DFT results

r²SCAN run on ErFO₃Se (P2₁/c) finished: second-order elastic constant C11 = 230 GPa, second-order elastic constant C12 = 36.7 GPa, second-order elastic constant C13 = 32.9 GPa, second-order elastic constant C22 = 128 GPa, second-order elastic constant C23 = 35.6 GPa, second-order elastic constant C33 = 143 GPa
r2SCAN+U run on CoMnO₁₂V₄ (P1) finished: second-order elastic constant C45 = -2.3 GPa, second-order elastic constant C46 = -3.2 GPa, second-order elastic constant C56 = 0.6 GPa